{"compound": "ZrAl3 (zirconium trialuminide)", "space_group": "I4/mmm, no. 139", "system": "D0₂₃ type, tensile loading in the [110] direction under uniaxial stress", "method": "r2SCAN meta-GGA", "distance between the Zr-Al neighbours that the load stretches most (at 0% tensile strain) [Å]": 2.830, "distance between the Zr-Al neighbours that the load stretches most (at 1% tensile strain) [Å]": 2.859, "distance between the Zr-Al neighbours that the load stretches most (at 2.5% tensile strain) [Å]": 2.901, "distance between the Zr-Al neighbours that the load stretches most (at 5% tensile strain) [Å]": 2.972, "distance between the Zr-Al neighbours that the load stretches most (at 7.5% tensile strain) [Å]": 3.043, "distance between the Zr-Al neighbours that the load stretches most (at 10% tensile strain) [Å]": 3.114}